[HSE06-D3(BJ) on r2SCAN+rVV10 geometries] bilayer of GaSe-type Ga2SSe (S-Ga-Ga-Se from the bottom) on H-MoTe2 midway between AbA BaaB and AbA CbbC stacking, sites lettered from the bottom, anions in capitals, strained to a common lattice (remark: not checked against measurements): electrostatic potential jump from the vacuum below to the vacuum above = 247.6 mV
[HSE06 ΔSCF on r2SCAN+rVV10 geometries] F-terminated m-HfO2(-111) (18.3 F nm⁻²), F atom (bonded to C; F-C 1.31 Å; one of 4 alike) of intact adsorbed hexafluorobutadiene, coverage 0.76 per nm² (remark: not checked against measurements; the surface is metastable, as it has a lower form): core-level F 1s binding-energy shift relative to F bonded to C in gaseous C4F6, F-C 1.31 Å = -0.57 eV
[RPBE-D3//r2SCAN+rVV10] AlEt3 adsorbed on Si(111), with one Cl on each top Si atom, coverage 0.87 per nm², intact (remark: not checked against measurements; counts from the monomer, though the vapour can be largely dimers): ΔE_ads (negative means binding) = -0.47 eV
[ωB97M-V/C-PCM//B3LYP-D4] Si(NH2)3-NH2 + HF reaction in water (Si–N bond breaking, silicon nitride cluster model), 1 further explicit water, etchant at 1 mol/L, an alternative to the lowest path found, associative path (remark: this method missed its lab check; ωB97M-V's Si-N barriers are far below those from measured etch rates): overall free-energy barrier ΔG‡ (25 °C, largest climb from the reactants or any earlier minimum) = 24.0 kJ mol⁻¹
[ωB97X-D3(BJ)] the transition state of the gas-phase reaction Ru(acac)2(CO) + cyclo[NHSiH2NHSiH2] → RuH(cyclo[NSiH2NHSiH2])(acac)2(CO), singlet path; second reactant: a molecular model of a silazane ring of two Si; surface modeled: silicon nitride; acac: acetylacetonate: imaginary frequency magnitude = 254 cm⁻¹, q_Hirshfeld (first reactant fragment) = 0.44 e
[optB88-vdW on rev-vdW-DF2 geometries] uncoated RuAl(110) substrate, ordered monolayer of the carboxylic acid C3H6O2 (R-COOH → RCOO* + ½ H2, R = ethyl), 3.19 molecules per nm², 2 per cell (remark: not checked against measurements; r2SCAN+rVV10's magnetism here may be an artefact): ΔE_rxn per molecule (vs uncoated surface + gas, negative if favourable) = -1.56 eV
[r2SCAN] tungsten carbide (WC) in P-6m2, Ge(i) diffusion: net Bader charge of the Ge atom in the transition state = 0.14 e, transition-state germanium magnetic moment = 0 Bohr magnetons, relaxation volume at the saddle point = 16.5 Å3, shortest Ge–C separation in the transition-state geometry = 2.09 Å, shortest Ge–W separation in the transition-state geometry = 2.27 Å
[HSE06 on r2SCAN geometries] amorphous Ga-Zn oxide (Ga:Zn = 1:1), O atom (bonded to 1 Ga and 2 Zn; 3.82 Å from the defect) at interstitial H (charge -1; as a hydroxyl; nearest metals Ga at 2.5 Å, Zn at 2.6 Å, Zn at 2.7 Å, Ga at 2.7 Å and Ga at 3.6 Å) (remark: such values missed their lab check; a learned potential made the glass; metals trap two of the electrons; includes a lasting rearrangement of the glass; the sign means little, as η is near 1): nuclear quadrupole coupling constant C_Q of ¹⁷O = 3.85 MHz
[ωB97M-V/SMD//B3LYP-D4] transition structure of aqueous-phase Zn-Te bond cleavage in Zn(OH)(H2O)2-TeH, a cluster representing ZnTe, by OH⁻, 3 further explicit waters, etchant at 1 mol/L, hydrolysis; at this point: Zn-O forms and Zn-Te breaks: Wiberg bond index of the Zn–Te bond to the leaving group = 0.06, net atomic charge of the zinc centre from intrinsic atomic orbitals = 1.52 e, IAO charge on the leaving Te = -0.83 e, bond order (Wiberg) of the nascent Zn–O bond = 0.09
[r2SCAN] Al4Ca intermetallic in I4/mmm, oxygen-vacancy pair (O(i)–V(Al)), vacancy on the 4d Al site: relaxation volume in a 180-site supercell = -15.3 Å3, nearest defect atom–Al distance = 1.80 Å, distance from the O defect atom to the center of the vacant site = 1.74 Å
[harmonic transition-state theory on optB88-vdW//rev-vdW-DF2] reaction AlH3(N(CH3)3)* → AlH3* + N(CH3)3* on Al/Sc-terminated Al3Sc(111) precovered with 6.9 Cl per nm², 1.16 nm² cell (remark: the same calculation in rev-vdW-DF2 missed its lab check on clean surfaces' barriers; only an estimate, as no saddle converged; may be too fast, as any rise to the separated fragments isn't counted): log10(reaction probability per collision from the gas) at 300 °C, site blocking by the layer ignored = -0.1
[r2SCAN] interstitial W in a bond-switching model of normal-density amorphous SiO2, charge +1, mean over cells' lowest sites (remark: the glass is a bond-switching model): Bader charge of W = 1.39 e, net magnetic moment (spin) = 2 Bohr magnetons